First-principles data

Sn2IrSr in Cmcm was studied in phonons alone in r²SCAN, at 300 K, where its r2SCAN electron mean free path at 300 K equals 8.2 nm. Zn4HgTe5 in I-4 was studied in r²SCAN+rVV10, where its volume per atom equals 29 Å³ per atom. RbBi2F7 in Pmmn was studied in GGA-PBEsol, where its static k value equals 18. NaGeBr3 in R-3 was studied in r2SCAN meta-GGA, where its high-frequency dielectric constant ε∞ (r2SCAN) equals 3.47. ZnNi4La in P-6m2 was studied in GGA-PBEsol, where its bulk resistivity at room temperature equals 25 micro-ohm cm. GeAs2Te4 in R-3m was studied in r²SCAN+rVV10, where its magnetization M equals 0.0 μB/atom. Within r²SCAN+rVV10, RhPtTe2 in R3m is found to have a volume per atom of 22 Å³ per atom. Within r²SCAN+rVV10, BiCaS2I in C2/m is found to have a calculated smallest direct gap of 1.99 eV.